zinc-blende gallium(III) arsenide, Si–Zn complex (Si_As–Zn_Ga), charge -1, spin 1/2, about C3v symmetry, nucleus: As with 4 Ga at 2.45 to 2.48 Å, 3.95 Å from the atom with the most spin, mean of 3 alike by PBEsol on HSE06 geometries (remark: rough, as it's sensitive to the k-mesh) → quadrupole coupling eQVzz/h of ⁷⁵As -6.95 MHz